{"compound": "gas-phase dissociative electron attachment e⁻ + YH(NMe2)2 → YH(NMe2)⁻ + NMe2", "method": "CCSD(T)//ωB97X-D3(BJ)", "remark": "not checked against measurements", "0 K thermochemical threshold energy [eV]": 2.81}
{"compound": "antipolar orthorhombic (Pbca) HfO2 with Sr on 6.25% of the cation sites and Nb on 12.5% of the cation sites", "system": "stress-free, one quasi-random Hf26Nb4Sr2O64 cell", "method": "r²SCAN+rVV10", "CN_eff(O)": 3.3, "mean bond length around O [Å]": 2.121}
{"compound": "alpha-alumina", "system": "Ga-vacancy pair (Ga_Al–V_O), charge -1, spin 1/2, about C1 symmetry, nucleus: Al with 5 O at 1.87 to 2.02 Å, 2.59 Å from the atom with the most spin", "method": "DD-PBE0 on HSE06 geometries", "aluminum-27 nuclear quadrupole coupling eQV_zz/h [MHz]": -7.92, "Voronoi atomic spin population ρ [electrons]": 0.233}
{"compound": "rutile GeO2:Ti (P42/mnm) with Ti_Ge on 4.17% of Ge sites, 1.5×10²¹ cm⁻³", "system": "periodically repeated neutral dopants, lattice constants fixed at the undoped r2SCAN values, no SOC", "method": "HSE06 on r²SCAN geometries", "remark": "not checked against measurements", "impurity scattering potential for electrons (rms matrix element times cell volume) at q = 0.73 Å⁻¹ and 1.54 eV from the conduction band edge [eV Å³]": 50}
{"compound": "amorphous In-Ga-Zn-O (In:Ga:Zn = 1:1:2)", "system": "In atom (bonded to 6 O; 3.78 Å from the defect) at an O vacancy holding one H (charge -1; as H on metal; the missing O was bonded to 1 In, 1 Ga and 2 Zn; nearest metals In at 2.0 Å, Zn at 2.0 Å, Zn at 2.1 Å, Ga at 2.2 Å and Zn at 3.4 Å)", "method": "r²SCAN", "remark": "not checked against measurements; a learned potential made the glass; metals trap two of the electrons, and in HSE06 such forms are almost never as stable as charge +1; without the cell's charged background, about 0.2 eV higher per unit of positive charge; with the core hole its sign may differ", "initial-state ΔBE(In 1s) vs. the In mean in the defect-free film [eV]": -0.47, "In 1s binding energy shift in the initial-state approximation, relative to the same atom without the defect [eV]": -0.32}
{"compound": "dititanium nitride (Ti2N)", "space_group": "No. 136", "system": "Re atom occupying a Ti lattice site", "method": "RPBE on r²SCAN geometries", "remark": "not checked against measurements", "solution energy of Re relative to bulk Re and bulk Ti [eV]": 1.75}
{"compound": "gaseous Hf(OMe)3(PMe3)", "system": "name: trimethoxo(trimethylphosphine)hafnium", "method": "ωB97M-V//ωB97X-D3(BJ)", "remark": "not checked against measurements", "EA (adiabatic, anion made up of loosely associated fragments) [eV]": 0.11}
{"compound": "a-InZnO (In:Zn = 1:1)", "system": "Zn atom (bonded to 4 O at 1.86 to 2.02 Å), undefected host, quenched structure no. 7", "method": "r²SCAN", "remark": "such values missed their lab check; a learned potential made the glass", "⁶⁷Zn quadrupolar coupling constant C_Q [MHz]": 25.6, "EFG asymmetry parameter η": 0.77}
{"compound": "the reaction RuH(PF3)3* → Ru(PF3)3* + H* on Al/Ru-terminated RuAl(110)", "method": "RPBE//rev-vdW-DF2", "remark": "the saddle has no imaginary mode on a rigid slab", "Ea from the adsorbed reactant [eV]": 0.04}
{"compound": "Al–P bond cleavage in AlCl2(H2O)-PH2 (a cluster model of AlP) by H3PO4 in aqueous solution", "system": "3 additional explicit water molecules, 1 M etchant, alternative to the lowest pathway found, incoming group binds to the metal first", "method": "PBE0-D3(BJ)/SMD//B3LYP-D4", "remark": "this method missed its lab check; rough, as a constrained structure stands in for a saddle; the metal has fewer neighbors than in many solids, so may react far more easily than its film; the metal may hold too few waters; ωB97M-V's barriers on metals are below measured ones", "maximum Gibbs energy rise from the reactants or any minimum to a later transition state at 25 °C [kJ mol⁻¹]": 44.7}
{"compound": "wurtzite aluminum nitride", "system": "O-Si pair (O_N–Si_Al), charge +1, spin 1/2, about Cs symmetry, nucleus: Al with 4 N at 1.87 to 1.90 Å, 6.38 Å from the atom with the most spin, mean of 2 alike", "method": "HSE", "remark": "this charge is never the stable one", "aluminum-27 nuclear quadrupole coupling eQV_zz/h [MHz]": 2.09, "EFG asymmetry parameter η": 0.41, "Voronoi atomic spin population ρ [electrons]": 0.001}
{"compound": "surface obtained by adding 8.4 Br atoms per nm² to bare Cu(110)", "system": "recoil ejection of Br from the surface, PKA: outermost Br with 2 Br–Cu bonds to the surface, direction: outward normal, cell: 0.72 nm², temperature: 0 K", "method": "r²SCAN", "mean d_Br-Cu to the surface prior to the kick [Å]": 2.43, "QTAIM charge of the kicked Br atom prior to the kick [e]": -0.44, "mean Bader charge on the bonded Cu neighbors before the kick [e]": 0.25}
{"compound": "adsorbed N(CH3)3 on the Al/Cu-terminated (001) facet of the η2 phase of CuAl (lattice parameters a > c > b)", "method": "rev-vdW-DF2", "remark": "this method missed its lab check on binding energies", "ΔG of adsorption at 200 °C and a pressure of 10 Pa, harmonic adsorbate model [eV]": 0.06, "ΔG of adsorption at 300 °C and a pressure of 10 Pa, harmonic adsorbate model [eV]": 0.31, "ΔG of adsorption at 400 °C and a pressure of 10 Pa, harmonic adsorbate model [eV]": 0.56}
{"compound": "regular Ge-Ge bond near the interface of GeO2 on Ge(001) after nitridation of the GeO2, with 2 F atoms added", "system": "located in Ge, interface 2 at a distance of 1.1 Å", "method": "HISS", "remark": "one site in one model; not checked against measurements", "energy released on binding 2 free F atoms at constant charge 0 [eV]": 7.04, "energy released on binding 2 free F atoms, EF = E_VBM of Ge [eV]": 7.04, "Eb relative to 2 isolated F atoms (Eb > 0 if bound), EF at midgap of Ge [eV]": 7.04, "E_bind (positive = bound) referenced to 2 F atoms in vacuum, EF = EC of Ge [eV]": 7.04}
{"compound": "silylated SiO2 (α-cristobalite, (101) face) with 2.4 –OSi(CH₃)₃ and 2.4 residual OH per nm²", "system": "O atom (in a molecule with no bond to the surface; bonded to H and C; donating an H bond to O) of intact adsorbed CF3COOH, adsorbed at an areal density of 0.61/nm²", "method": "HSE06 ΔSCF on r²SCAN+rVV10 geometries", "remark": "not checked against measurements; one of several forms of this termination; at best metastable, as a reacted form is lower", "O 1s CLS vs. gaseous CF3COOH (O site bonded to H and C) [eV]": -2.10}
{"compound": "diniobium nitride (Nb2N)", "space_group": "No. 162", "system": "Pd atom occupying a N lattice site, lowest-energy inequivalent site", "method": "r²SCAN", "remark": "not checked against measurements", "Pd impurity formation energy, referenced to bulk Pd and N2 [eV]": 7.19}
{"compound": "vapor-phase ligand metathesis of RuH(O)F3 with BH3 giving RuH2(O)F2 and BH2F", "method": "transition-state theory with Eckart tunneling on ωB97M-V//ωB97X-D3(BJ)", "remark": "not checked against measurements; a species has a lower, rearranged form; overstated, as the saddle lies below the reactants", "log10 of the reaction efficiency k/k_coll at 100 °C in the high-pressure limit": -2.2, "log10 of the reaction efficiency k/k_coll at 200 °C in the high-pressure limit": -2.5, "log10 of the reaction efficiency k/k_coll at 300 °C in the high-pressure limit": -2.7, "log10 of the reaction efficiency k/k_coll at 400 °C in the high-pressure limit": -2.8}
{"compound": "NaCl-type ZnO with sodium substituting for 8.33% of the cations and charge-balancing vacancies at 4.17% of the oxygen positions", "system": "0 GPa, Zn44Na4O46 quasirandom supercell, single configuration", "method": "r²SCAN", "remark": "the same calculation in r2SCAN+rVV10 missed its lab check", "total energy difference with respect to the wurtzite phase [meV per formula unit]": 117.4}
{"compound": "amorphous In-Ga-Zn-O (In:Ga:Zn = 1:2:1)", "system": "metal atom (of those within 4 Å) whose 1s level changes most at interstitial H (charge +1)", "method": "HSE06 ΔSCF on r²SCAN geometries", "remark": "not checked against measurements; a learned potential made the glass; without the cell's charged background, about 0.2 eV higher per unit of positive charge; some sites include a lasting rearrangement of the glass", "ΔBE(Zn 2p) relative to the Zn mean in the defect-free film (max of 13 Zn sites) [eV]": 0.97}
{"compound": "polar orthorhombic (Pca21) HfO2 with C on 3.12% of the anion sites and compensating vacancies on 3.12% of the O sites", "system": "stress-free, Hf32C2O60 cell", "method": "HSE", "remark": "not checked against measurements", "direction-averaged optical permittivity": 4.90}
{"compound": "Al3Hf", "space_group": "No. 139", "system": "TiAl3-type (D0_22), 0.2 at.% Al-rich", "method": "PBEsol + transition-state theory with r²SCAN vibrations", "remark": "the same calculation in r2SCAN missed its lab check on diffusion in compounds; a lower path may exist", "activation energy for net-transport (non-tracer) diffusion of Al along the c axis at 300 °C [eV]": 1.98, "log₁₀(Dc / cm² s⁻¹) for net Al transport at 100 °C (non-tracer)": -29.1, "log₁₀(Dc / cm² s⁻¹) for net Al transport at 300 °C (non-tracer)": -19.7, "log₁₀(Dc / cm² s⁻¹) for net Al transport at 400 °C (non-tracer)": -17.1}
{"compound": "vacancy-compensated Sr-doped Hf0.5Zr0.5O2 (monoclinic, P21/c) with 6.25% Sr on cation sites and 3.12% vacancies on O sites", "system": "coherent with the (001) plane of the polar phase at +2% biaxial strain, in its own most stable orientation, one SQS supercell (Hf15Zr15Sr2O62)", "method": "r²SCAN+rVV10", "mass per unit volume [g/cm³]": 7.683, "ω_eff of the polar phonons [cm⁻¹]": 335}
{"compound": "β-Si3N4(0001) slab with 6.0 NH2 and 6.0 NH surface sites per nm²", "system": "reaction N-AlMe(OiPr)* + N2H4 → N-Al(OiPr)(NHNH2)* + CH4 (co-reactant's ligand exchange; following N-H* + AlMe2(OiPr) → N-AlMe(OiPr)* + CH4; the grafted Al is bonded to one N and two NH2 of the surface), 1.50 nm² supercell", "method": "HSE06-D3(BJ)//r²SCAN+rVV10", "remark": "not checked against measurements", "ΔE_ads of the pre-reaction complex (negative when bound) [eV]": -0.51, "E(separated products) − E(separated reactants) [eV]": -1.01, "reaction energy from isolated reactants to adsorbed products (before desorption) [eV]": -1.18, "ΔE for desorption of the volatile product [eV]": 0.17}
{"compound": "amorphous In-Ga-Zn-O (In:Ga:Zn = 2:3:1)", "system": "In atom (neighbours O at 2.12, 2.15, 2.15 and 2.30 Å; H at 1.82 Å; nearest metal Zn at 3.04 Å; 1.82 Å from the defect) at interstitial H (charge -1; as H on metal; nearest metals In at 1.8 Å, Ga at 1.9 Å, In at 2.5 Å, Zn at 2.6 Å and In at 3.2 Å)", "method": "LAK ΔSCF on r²SCAN geometries", "remark": "not checked against measurements; a learned potential made the glass; usually not the lowest form at this charge; without the cell's charged background, about 0.2 eV higher per unit of positive charge", "In 3d core-level binding energy shift relative to the In average in the defect-free film [eV]": 0.66}